CrB-type BaPb (001) surface, 12.0 Å film
functional: GGA-PBEsol
theoretical band gap: 0.00 eV

ordered YTa0.5Nb0.5O4 [C2]
functional: HSE06@PBE
theoretical band gap: 5.64 eV

θ-TaN (11-20) surface, 4.4 Å film
functional: GGA-PBEsol
theoretical band gap: 0.00 eV
observed: bulk TaN (ε, hexagonal, P-62m): band gap = 0 eV (a metal, no gap)

NaTaN2 (11-20) surface [R-3m], 6.2 Å film
functional: GGA-PBEsol
theoretical band gap: 1.49 eV